Computed values

According to r2SCAN, the (100) monoclinic Sr₃Ga₂O₆ surface in P2₁/c has a surface energy per unit area of 0.56 J/m².
At the r2SCAN level, the (112̄4) trigonal LaAlTeO₆ surface in P3̄1c shows a surface energy per unit area of 1.31 J/m².
At the r2SCAN level, the (041) orthorhombic ScZr₂Sn surface in Cmcm shows a surface energy per unit area of 1.40 J/m².
According to r2SCAN, the (110) tetragonal MgGa₂GeN₄ surface in I4̄2m has a surface energy per unit area of 1.99 J/m².
According to r²SCAN+rVV10, the (032) wurtz-kesterite Ag₂ZnSiS₄ surface (remark: perhaps lowered by a distortion) has a surface energy per unit area of 0.50 J/m².
According to r2SCAN, the (221) tetragonal Hf₂NbSi₂ surface in P4/mbm has a surface energy per unit area of 2.38 J/m².
At the r2SCAN level, the (110) cubic ordered Hg₀.₇₅Zn₀.₂₅S surface in P4̄3m shows a surface energy per unit area of 0.30 J/m².
At the r2SCAN level, the (105) tetragonal Ta₃W₂ surface in I4/mmm shows a surface energy per unit area of 2.97 J/m².
At the r2SCAN level, the (101̄0) hexagonal GdNiZn surface in P6̄2m shows a surface energy per unit area of 1.35 J/m².
According to r2SCAN, the (001) orthorhombic HfRhGe surface in Pnma has a surface energy per unit area of 2.09 J/m².
At the r²SCAN+rVV10 level, the (103) surface of MgAl2GeN4 in I-42m shows a surface energy per unit area of 2.79 J/m².
At the r²SCAN+rVV10 level, the (301) tetragonal Cu₈Ga surface in I4/mmm shows a surface energy per unit area of 1.72 J/m².
At the r2SCAN level, the (010) monoclinic CaLaMnNbO₆ surface in Pc shows a surface energy per unit area of 1.04 J/m².
According to r2SCAN, the (150) orthorhombic GdMnAl₄ surface in Cmcm has a surface energy per unit area of 1.27 J/m².
According to PBEsol, the (010) surface of NbNiB3 in Cmcm (no spin) has a surface energy per unit area of 1.91 J/m².
According to r2SCAN, the (112̄1) hexagonal perovskite Ba₃MgSb₂O₉ surface has a surface energy per unit area of 1.13 J/m².
At the r2SCAN level, the (101̄4) rhombohedral BaMg₆O(PO₄)₄ surface in R3̄m (remark: perhaps lowered by a distortion) shows a surface energy per unit area of 0.78 J/m².
According to PBEsol, the (110) tetragonal PtPb₂ surface in I4/mcm has a surface energy per unit area of 0.50 J/m².
According to PBEsol, the (110) surface of Mo4N3 in Imm2 has a surface energy per unit area of 2.66 J/m².
According to r2SCAN, the (010) orthorhombic LiBiSiO₄ surface in Pna2₁ has a surface energy per unit area of 0.58 J/m².
According to r2SCAN, the (112̄) monoclinic Ta₁₁WSi₂₄ surface in C2 has a surface energy per unit area of 2.10 J/m².
According to r2SCAN, the (100) monoclinic Li₃Nd₂(BO₃)₃ surface in P2₁/c has a surface energy per unit area of 0.89 J/m².
According to PBEsol, the (21̄1̄1) trigonal Sc₆O surface in P3̄1m has a surface energy per unit area of 1.29 J/m².
According to r2SCAN, the (010) orthorhombic Na₃Au₂Bi₃ surface in Cmcm has a surface energy per unit area of 0.32 J/m².
At the r2SCAN level, the (111̄) triclinic LuY₁₅Ag₁₆Se₃₂ surface in P1 shows a surface energy per unit area of 0.56 J/m².
According to r2SCAN, the (101̄2) trigonal MoNiP₈ surface in P3̄1c (spin polarisation off) has a surface energy per unit area of 1.02 J/m².
According to r2SCAN, the (111̄) monoclinic Na₂CrF₄ surface in P2₁/c has a surface energy per unit area of 0.30 J/m².
According to r²SCAN+rVV10, the (101̄2) hexagonal SrCd₂ surface in P6/mmm has a surface energy per unit area of 0.75 J/m².
At the r²SCAN+rVV10 level, the (101̄) triclinic Hg₇PtIn₃₂Se₂₄ surface in P1 shows a surface energy per unit area of 0.46 J/m².
According to r²SCAN+U+rVV10, the (110) β-CuB₄O₇ surface has a surface energy per unit area of 0.65 J/m².
According to r2SCAN, the (112̄0) rhombohedral LiPr₂Zn₁₆ surface in R3m has a surface energy per unit area of 1.21 J/m².
At the r²SCAN+rVV10 level, the (010) orthorhombic Ag₂SnTe₂Se surface in Cmc2₁ (remark: perhaps lowered by a distortion) shows a surface energy per unit area of 0.31 J/m².